First-principles data

Formula & Symmetry & System & Theory & Remark & Result \\
\hline
gas-phase dissociative ionization e⁻ + Ge(OEt)3 → Ge(OEt)2⁺ (rearranged) + OEt + 2 e⁻ & - & - & B2GP-PLYP-D3(BJ)//ωB97X-D3(BJ) & not checked against measurements; a structure keeps a stray imaginary mode & thermochemical threshold E_th(0 K) 10.12 eV \\
amorphous form of GaF3 & - & reaction Ga* + 3 F* → Ga vacancy + GaF3(g) at a top Ga atom (originally bonded to 5 F), A = 1.39 nm² per surface cell & ωB97M-V//r²SCAN+rVV10 & not checked against measurements; one site of one small amorphous model & E_des(etch product) 2.98 eV \\
orthorhombic Pca2_1 ZrO2 with Ga and Sc on 3.12% and 3.12% of the cation sites and compensating V_O on 1.56% of the O sites & - & at zero stress, single quasirandom Zr30GaScO63 supercell without domain walls, tensor axes: 1 long axis, 3 along P (P = 0 in fluorite) & DFT-r2SCAN & not checked against measurements & stiffness matrix element C11 327 GPa; stiffness matrix element C22 378 GPa; stiffness matrix element C33 382 GPa; stiffness matrix element C23 126 GPa; stiffness matrix element C13 99 GPa; stiffness matrix element C12 128 GPa \\
decomposition of adsorbed CH2CH to adsorbed CH2 and adsorbed CH on the Pt(111) surface & - & - & RPBE//rev-vdW-DF2 & - & activation energy from the adsorbed reactant 1.60 eV \\
SiCl3F adsorbed on Si-terminated IrSi(011) (axes b < a < c) & - & - & rev-vdW-DF2 & this method missed its lab check & adsorption energy ΔE_ads (exothermic negative) -0.42 eV; formation energy w.r.t. HF(g) + SiH4(g) + HCl(g) + H2(g) -4.06 eV \\
gaseous Mo(CO)2(NH3)⁻ & - & doublet, anion of: amminedicarbonylmolybdenum & ωB97X-D3(BJ) & - & ZPE correction 1.489 eV \\
RuAl & Pm-3m & in shear on (110) along [1-11], other stresses relaxed & RPBE & - & shear force per unit deformed area at 1.4% shear strain 1.24 GPa; shear force per unit deformed area at 3.5% shear strain 3.11 GPa; shear force per unit deformed area at 7% shear strain 6.18 GPa; shear force per unit deformed area at 10.5% shear strain 9.13 GPa; shear force per unit deformed area at 14% shear strain 11.8 GPa; shear force per unit deformed area at 17.5% shear strain 13.9 GPa \\
gas-phase dissociative electron attachment e⁻ + MoO2Cl2(NMe3) → MoO2Cl(NMe3)⁻ + Cl & - & - & ωB97M-V//ωB97X-D3(BJ) & not checked against measurements; far from the other functionals; a ground state's spin is unsure & thermochemical threshold E_th(0 K) 1.98 eV \\
SiHCl2(ads) → SiHCl(ads) + Cl(ads) on Si-terminated tetragonal MoSi2(112) & - & - & harmonic transition-state theory on optB88-vdW//rev-vdW-DF2 & the same calculation in rev-vdW-DF2 missed its lab check on barriers; no saddle, as the path falls straight to the products & log10 of the rate constant of the forward reaction in s⁻¹ at 200 °C 9.8; log10 of the rate constant of the forward reaction in s⁻¹ at 300 °C 10.2; log10 of the rate constant of the forward reaction in s⁻¹ at 400 °C 10.6; 300 °C reverse rate constant per site at unit coverages, log10(k/s⁻¹) 7.6 \\
gas-phase dissociative ionization e⁻ + Zr(OtBu)4 → Zr(OtBu)3⁺ + OtBu + 2 e⁻ & - & - & B2GP-PLYP-D3(BJ)//ωB97X-D3(BJ) & not checked against measurements & thermochemical threshold E_th(0 K) 10.63 eV \\
ZrO2 (polar orthorhombic, No. 29) doped with Al on 12.5% of cation sites and F on 6.25% of anion sites & - & zero stress, one Zr28Al4O60F4 special quasirandom structure (SQS) & r²SCAN+rVV10 & the polar phase is strongly distorted; a more distorted form of the stress-free polar phase is lower & mean net Bader charge of Al 2.60 e; mean net Bader charge of Zr 2.69 e; mean net Bader charge of O -1.37 e; mean net Bader charge of F -0.86 e \\
reaction Al(N(CH3)2)(CH3)2* → Al(N(CH3)2)(CH3)* + CH3* on Mo(111) & - & - & harmonic transition-state theory on rev-vdW-DF2 & this method missed its lab check on barriers; the saddle has no imaginary mode on a rigid slab & log10 of the rate constant of the forward reaction in s⁻¹ at 200 °C 7.8; log10 of the rate constant of the forward reaction in s⁻¹ at 300 °C 8.6; log10 of the rate constant of the forward reaction in s⁻¹ at 400 °C 9.2; 300 °C reverse rate constant per site at unit coverages, log10(k/s⁻¹) 8.6; log10 of the fraction of gas-phase collisions with the surface that lead to reaction at 300 °C 0.0 \\
Si(OEt)4 adsorbed on Si0.5Ge0.5(100)-(2×1), with one H on each dimer atom & - & coverage 0.82 per nm², intact & r²SCAN+rVV10 & not checked against measurements; one random arrangement of the alloy & adsorbate binding energy E_b (more negative = stronger binding) -0.58 eV \\
gas-phase reaction CH3NCO → CH3N + CO & - & - & r²SCAN+rVV10//PBE0-D3(BJ) & not checked against measurements & heat of reaction, ΔH, at 298 K 329.8 kJ mol⁻¹ \\
Si(100)-(2×1), with one H on each dimer atom & - & reaction Si-H* + SiCl4 → Si-SiCl3* + HCl (ligand exchange on a hydrogen-ended surface), 1.18 nm² cell & transition-state theory on rev-vdW-DF2//r²SCAN+rVV10 & not checked against measurements & common logarithm of the rate constant in s⁻¹ for the adsorbed reactant to cross the barrier at 300 °C -2.9; common logarithm of the rate constant in s⁻¹ for the adsorbed reactant to cross the barrier at 400 °C -0.5 \\
bare W(110) & - & ordered monolayer of the thiol C6H6S (R-SH → RS* + ½ H2, R = phenyl), 4.04 molecules per nm², 2 per cell & rev-vdW-DF2 & not checked against measurements & per-molecule reaction energy ΔE_r (from the uncoated surface and gaseous reactant, ΔE_r < 0 favorable) -2.69 eV; area-normalized reaction energy with respect to the uncoated substrate and the vapor (negative values favorable) -10.9 eV/nm²; Φ_bare 5.10 eV \\
a-InGaZnO (In:Ga:Zn = 2:1:1) & - & Ga atom (bonded to 4 O at 1.80 to 1.96 Å), undefected host, quenched structure no. 2 & LAK on r²SCAN geometries & such values missed their lab check; a learned potential made the glass & gallium-71 quadrupolar coupling C_Q 21.4 MHz \\
amorphous InGaZnO4 with 6.9 OH per nm² & - & C atom (bonded to H and 2 C, and to Ga of the surface) of intact adsorbed InCp, coverage 0.86 per nm² & PBEsol ΔSCF on r²SCAN+rVV10 geometries & not checked against measurements; one small patch, and a learned potential made the glass; the surface is metastable, as it has a lower form; partly dissociated, with a bond stretched by over 18% & core-level C 1s binding-energy shift (relative to C bonded to H, 2 C and In in gaseous InCp) -1.30 eV \\
reaction Si3H8* → SiH3SiHSiH3* + H* on Si-terminated CoSi2(111) precovered with 6.3 CH2CHCH2 per nm² & - & lateral cell area: 1.12 nm² & harmonic transition-state theory on RPBE//rev-vdW-DF2 & the surface itself rearranges; the search may have missed a lower arrangement of the layer; the barrier may be too low, as DFT didn't follow the whole path & log10 γ (reaction probability per gas-phase collision with the surface, no blocking by the layer, 300 °C) -32.1 \\
bare MgO(100) surface & - & C atom (bonded to 3 H and C; one of 2 alike) of intact adsorbed acetylacetone (enol), adsorption density 0.71 nm⁻² & r²SCAN ΔSCF on r²SCAN+rVV10 geometries & at best metastable, as a reacted form is lower & C 1s BE (vs. E_vac of the adsorbate-free surface, one-point calibration to experiment) 290.46 eV \\
gaseous AlMe(OH)2⁺ & - & doublet, cation of: dihydroxo(methyl)aluminium & ωB97X-D3(BJ) & - & net atomic charge of aluminum in the Hirshfeld scheme 0.91 e; methyl ligand charge (Hirshfeld) 0.37 e; charge on each hydroxyl ligand (Hirshfeld) -0.14 e; Hirshfeld atomic spin population of aluminum 0.18; Hirshfeld spin population on the methyl ligand 0.76; Hirshfeld spin population per hydroxo ligand 0.03 \\
gaseous Mg(OiPr)2 & - & - & PBE0-D3(BJ) & - & distance from the central Mg to the ligand O atom 1.760 Å; intrinsic atomic orbital charge on the central Mg 1.75 e; central-atom Mg charge from Bader charge analysis 1.77 e \\
cadmium telluride (CdTe) & #216 & Sb_Te at the perfect screw dislocation, Burgers vector 1/2⟨110⟩, line along ⟨110⟩, core structure: shuffle set, in the middle of a six-membered ring, one defect per 18.5 Å of line & DFT-r2SCAN & - & d_NN(Sb), bulk, q = -1 2.73 Å; Lowdin charge of Sb, bulk defect in charge state -1 -1.31 e \\
fluorite-type PtIn2 & - & - & LAK & not checked against measurements & A_FS (sum of spin-up and spin-down) 31.9 Å⁻²; ⟨v_F⟩ 12.4 ×10⁵ m/s; density of states at the Fermi level 0.364 states/(eV atom) \\
amorphous Al2O3 with 7.2 OH per nm² & - & surface Al atom (bonded to 4 O, and to N of the adsorbate; 1.7 Å below the adsorbate-free surface's top heavy atom) beside intact adsorbed trimethyl(pyrrolidino)silane, coverage 0.90 per nm² & r²SCAN ΔSCF on r²SCAN+rVV10 geometries & its lab check passed, but had no case like this; one small patch, and a learned potential made the glass; the surface is metastable, as it has a lower form; a bond of the surface opens & E_B(Al 2p3/2) − E_B(substrate Al 2p3/2) 0.77 eV; Al 2p3/2 CLS in the initial-state approximation, relative to the substrate peak 0.82 eV; screening component of the substrate-referenced aluminum 2p3/2 binding-energy shift -0.05 eV \\
gas-phase reaction Se(NH2)2 → Se(NH2) + NH2 & - & - & a collision-limit estimate on ωB97M(2)//PBE0-D3(BJ) & not checked against measurements & log10 of an upper bound on the high-pressure rate constant in s⁻¹ at 200 °C -7.5; log10 of an upper bound on the high-pressure rate constant in s⁻¹ at 300 °C -3.0; log10 of an upper bound on the high-pressure rate constant in s⁻¹ at 400 °C 0.2 \\
Ti(HF)(NH)F3 adsorbed on N/Ti-terminated TiN(100) & - & - & RPBE//rev-vdW-DF2 & the same calculation in rev-vdW-DF2 missed its lab check; some starts fell apart, so it may be short-lived & energy of formation from Ti(s), HF(g), NH3(g) and H2(g) -6.19 eV \\
IrAl & Pm-3m & randomly placed interstitial N atoms, 6.1 per 100 lattice sites, begun on the site that a DFT search chose & DFT-PBEsol & the interstitials may not be on their most stable site; many interstitials left their starting site; a cell changed shape, which a film might not allow; not fully relaxed & typical N–N nearest-neighbor distance 3.10 Å; typical separation of N from its nearest Al neighbour 1.86 Å; typical separation of N from its nearest Ir neighbour 2.01 Å; typical Al–Al nearest-neighbor distance 2.91 Å; typical separation of Al from its nearest Ir neighbour 2.50 Å; typical Ir–Ir nearest-neighbor distance 2.91 Å \\
carbon (C) & #227 & vacancy-type Frank partial dislocation, b = 1/3⟨111⟩, ξ = ⟨110⟩, SF plane (111), best core geometry from the search, dipole configuration under periodic boundary conditions, core spacing 11 Å & dielectric-dependent r²SCAN hybrid on r²SCAN geometries & not checked against measurements; a split core, whose energy depends on the cell & E_core + E_el + E_SF per unit length of dislocation 3.605 eV/Å \\
WF6 on α-cristobalite SiO2(101) with 2.4 trimethylsiloxy and 2.4 OH groups per nm² & - & not dissociated, surface concentration 0.61E14 cm-2 & HSE06-D3//r²SCAN+rVV10 & not checked against measurements; one of several forms of this termination & adsorbate binding energy E_b (more negative = stronger binding) -0.37 eV \\
gas-phase electron-impact dissociative ionization C2H5I + e⁻ → H⁺ + CH3CHI + 2e⁻ & - & parent molecule: iodoethane & ωB97M-V//ωB97X-D3(BJ) & - & thermochemical threshold E_th(0 K) 17.63 eV \\
tungsten disilicide (WSi2) & #139 & copper impurity atoms dissolved, element-rich limits at μ_i = μ_i(pure element) or where a vacancy formation energy reaches zero, other compounds neglected & RPBE on r²SCAN geometries & the same calculation in r2SCAN missed its lab check; may not be converged with the cell's size; this route is in doubt & equilibrium E_a for W-vacancy-assisted diffusion from the ground-state site, W-rich 11.21 eV; equilibrium activation energy Q for diffusion via Si vacancies in the W-rich limit, measured from its lowest-energy site 2.34 eV; equilibrium activation energy Q for diffusion via W vacancies in the Si-rich limit, measured from its lowest-energy site 8.93 eV; equilibrium E_a for Si-vacancy-assisted diffusion from the ground-state site, Si-rich 2.80 eV \\